| crystal | system | theory | remark | ¹⁷O NMR quadrupolar coupling parameter C_Q [MHz] |
|---|---|---|---|---|
| a-InGaZnO4 (cooling rate 270 K/ps) | O atom (bonded to 2 In and 2 Ga; 3.30 Å from the defect) at an O vacancy (charge +2; the missing O was bonded to 2 In and 1 Zn; nearest metals Zn at 2.0 Å, In at 2.0 Å, In at 2.6 Å, Ga at 3.1 Å and Ga at 3.2 Å) | HSE06 on r²SCAN geometries | such values missed their lab check; a learned potential made the glass | 3.80 |